At the r2SCAN level, MgZnPoTe (space group Cc) shows a mean bond length between the Po site and its 4 nearest neighbours of 2.808 Å.